At the r²SCAN level, ThAl4C4 (I4/m) shows a pressure coefficient dν/dP of the highest optical mode at Γ of 5.69 cm⁻¹ per GPa, a Grüneisen parameter γ of the highest Γ-point mode of 1.21, a pressure-induced shift rate of the highest-frequency Raman peak of 5.69 cm⁻¹ per GPa, a min. mode Gruneisen parameter at Γ (wavenumbers over 50 cm⁻¹) of 0.42, a bulk modulus K under hydrostatic loading of 172 GPa and a frequency of the highest optical mode at q = 0 neglecting LO–TO splitting of 811 cm^-1.
At the r²SCAN level, intermetallic Zr12Co15Al32 (#123) shows a pressure coefficient dν/dP of the highest optical mode at Γ of 4.72 cm⁻¹ per GPa, a Grüneisen parameter γ of the highest Γ-point mode of 1.62, a pressure-induced shift rate of the highest-frequency Raman peak of 4.72 cm⁻¹ per GPa, a bulk modulus K under hydrostatic loading of 137 GPa and a frequency of the highest optical mode at q = 0 neglecting LO–TO splitting of 399 cm^-1.
According to r2SCAN+U, LiSr8Cu3(AsO4)7(SO4) (P1) has a pressure coefficient dν/dP of the highest optical mode at Γ of 6.21 cm⁻¹ per GPa, a Grüneisen parameter γ of the highest Γ-point mode of 0.31, a pressure-induced shift rate of the highest-frequency Raman peak of 6.21 cm⁻¹ per GPa, a bulk modulus K under hydrostatic loading of 58 GPa and a frequency of the highest optical mode at q = 0 neglecting LO–TO splitting of 1171 cm^-1.